DFT results

Calculations on a nearest-neighbor Cl_{C}–B_{C} pair in 4H-CSi (4H polytype, charge -1, spin 1/2, on the hexagonal site of C and the quasi-cubic site of C, about C1 symmetry, nucleus: Si with 4 C at 1.89 to 1.90 Å and 1 Si at 2.65 Å, 2.65 Å from the atom with the most spin) with DFT-HSE06 (remark: the isotropic part lacks core polarization) yield an eigenvalue of A(²⁹Si) closest to zero of -22.4 MHz, a middle principal silicon-29 HFC value by magnitude of -22.6 MHz and a ²⁹Si HF tensor principal value A_ii (largest in magnitude) of -25.9 MHz.